r2SCAN on HSE06 geometries predicts that the tin-yttrium pair (Sn$_\text{Hf}$–Y$_\text{Hf}$) in monoclinic HfO$_2$ (P2$_1$/c) (charge +1, spin 1, about C1 symmetry, nucleus: Y with 7 O at 2.20 to 2.38 Å, part of the defect, 2.25 Å from the atom with the most spin) (remark: the isotropic part lacks core polarization) has a ⁸⁹Y isotropic hyperfine coupling constant of -3.31 MHz and an anisotropic ⁸⁹Y hyperfine parameter b (A∥ = a + 2b) of -1.54 MHz.
r2SCAN on HSE06 geometries gives antimony incorporated on the yttrium sublattice (Sb$_\text{Y}$) in bixbyite Y$_2$O$_3$ (charge -3, spin 1/2, on the Y site with 6 O at a mean 2.28 Å, about C2 symmetry, nucleus: Y with 6 O at 2.19 to 2.35 Å, 5.85 Å from the atom with the most spin, mean of 2 alike) (remark: this charge is never the stable one; the isotropic part lacks core polarization) a ⁸⁹Y isotropic hyperfine coupling constant of -4.70 MHz and an anisotropic ⁸⁹Y hyperfine parameter b (A∥ = a + 2b) of -0.23 MHz.